First-principles data

the tetragonal MnPdNiAl (110) surface (P4mm, tetragonal) (8.3 Å thick) was studied in WC, where its DOS near EF (about ±0.2 eV) equals 0.453 states/eV per atom, its DOS spin polarization near EF equals -10.85 % and its largest local magnetic moment (spin contribution) equals 4.216 μB. A sheet of alpha-AgF2 (Pbca) (2 layers) was studied in DFT (LDA), where its DOS near EF (about ±0.2 eV) equals 0.549 states/eV per atom.